When the 180° (010) wall between ferroelectric domains of Pca21 orthorhombic ZrO2 (0% a-axis and -1.5% b-axis strain transverse to the polar axis, tetragonal pattern maintained, polar layers in registry) is calculated with DFT-r2SCAN (remark: not checked against measurements), the wall energy is 339.8 mJ/m², the barrier for the whole wall to move one step (with oxygen staying in its cation tetrahedron) is 12.3 mJ/m² and the change in polarization across the wall (with oxygen staying in its cation tetrahedron) is 109.1 μC/cm².